First-principles data

r2SCAN-D4//ωB97X-D3(BJ) predicts that the gas-phase EI fragmentation NHF2 + e⁻ → [NF2]⁺ + H + 2e⁻ (remark: not checked against measurements) has a thermochemical onset at 0 K of 14.55 eV.
optB88-vdW//rev-vdW-DF2 gives the cyclo[CH(CH2CH3)CH2CH2CH2CH2CH2] surface species on molybdenum (110) (remark: the same calculation in rev-vdW-DF2 missed its lab check) a chemisorption or physisorption energy (negative if bound) of -0.94 eV and a formation energy (reference species: CH4(g), H2(g)) of 4.08 eV.
optB88-vdW//rev-vdW-DF2 gives the elementary step cyclo[CCHCH(O)CHCH]* + O* -> cyclo[CCCH(O)CHCH]* + OH* on the Ru(10-11) surface (remark: not checked against measurements) a reaction energy relative to isolated adsorbed species, without coadsorbate interactions of 0.85 eV.
LDA predicts that polar orthorhombic Hf0.5Zr0.5O2 with Ce substituting for 6.25% of the cations (film orientation (111), biaxial strain -3%, one Hf15Zr15Ce2O64 SQS, switching path: uniform, via tetragonal) (remark: not checked against measurements) has a barrier height for polarization switching of 39.2 meV per formula unit, an E_reversed − E_initial (dopants fixed in place) of 12.4 meV per formula unit and a half the switched polarization along c of 59.1 μC cm⁻².
CCSD(T)//ωB97X-D3(BJ) gives the gas-phase protolysis SiH3N(CH3)2 + CH3OH → SiH2(N(CH3)2)(OCH3) + H2 an enthalpy change from reactants to products at 298 K of -105.1 kJ mol⁻¹.
optB88-vdW//r2SCAN+rVV10 predicts that tetrakis(dimethylamido)hafnium adsorbed on a full inhibitor layer of 3-hexyne (bound by hexyne → C6H9* + ½ H2; 2.7 per nm²), less one molecule per cell, on bare Cu(111) (1.48 nm² cell) (remark: not checked against measurements) has a molecular ΔE_ads (negative for binding) of -1.08 eV.
r2SCAN predicts that a Ta substitutional on Hf in baddeleyite-type HfO2 (total magnetic moment 0 μB for q = +1 and 1 μB for q = 0) (remark: this method missed its lab check) has a (+1/0) thermodynamic transition level above the valence band edge of 3.86 eV and a donor ionization energy (+1/0) of 0.73 eV.
ωB97M-V/SMD//B3LYP-D4 gives the aqueous oxidation of the Si-H bond of Si(OSiH3)3-H (a cluster model of silicon's native oxide) by peracetic acid with HF (1 mol dm⁻³ preassociated etchant, 3 further water molecules treated explicitly, oxidation in more than one elementary step) (remark: this method missed its lab check) a gas-phase electronic contribution to the activation free energy at 25 °C of 49.3 kJ mol⁻¹, a continuum solvation component of the Gibbs free energy barrier at 25 °C of -1.7 kJ mol⁻¹, a zero-point energy contribution to the Gibbs free energy of activation at 25 °C of 3.4 kJ mol⁻¹, a ΔH_therm contribution to ΔG‡(25 °C) of -4.6 kJ mol⁻¹ and a −TΔS‡ at 25 °C of 68.5 kJ mol⁻¹.
RPBE//rev-vdW-DF2 gives Cp adsorbed on Al/Ni-terminated NiAl(110) precovered with 2.4 Ni(Cp) per nm² (periodic surface cell of 1.64 square nanometres) (remark: the same calculation in rev-vdW-DF2 missed its lab check on clean surfaces) a formation energy (reference species: CH4(g), H2(g)) of 8.33 eV.
ωB97M-V//r2SCAN+rVV10 gives the reaction O-H* + MoO2Cl2 → O-MoO2Cl* + HCl at a full inhibitor layer of ethanol (bound by EtOH + OH* → C2H5O* + H2O; 3.4 per nm²), less one molecule per cell, on amorphous SiO2 with 4.1 OH per nm² (1.45 nm² cell) (remark: not checked against measurements; one patch of a glass that a learned potential made; the slab has a lower form) an energy of the transition state with respect to the separated reactants of 0.01 eV, an activation barrier relative to the adsorbed state of 0.72 eV, a reaction energy before product desorption, relative to the separated reactants of -0.57 eV and an overall reaction energy, separated reactants to separated products of -0.17 eV.
HSE06 gives an As substitutional on N in wurtzite GaN (q = +1, 1 unpaired spin) (remark: rough, as its electronic state depends on the k-points) an on-site IFC of As (softest axis) of 12.9 eV/Å², an As self-force constant in the principal direction of intermediate stiffness of 17.6 eV/Å² and an As self-force constant along the stiffest principal axis of 20.6 eV/Å².
r2SCAN+rVV10 gives the reaction O-H* + Sn(NMe2)4 → O-Sn(NMe2)3* + HNMe2 (first ligand exchange) on hydroxylated bixbyite In2O3(111) (3.4 bridging OH nm⁻²) (1.78 nm² simulation cell) a Bader charge of reacting O (TS) of -1.26 e, a Bader charge of reacting H (TS) of 0.55 e, a Bader charge of reacting Sn (TS) of 2.21 e and a Bader charge of reacting N (TS) of -1.20 e.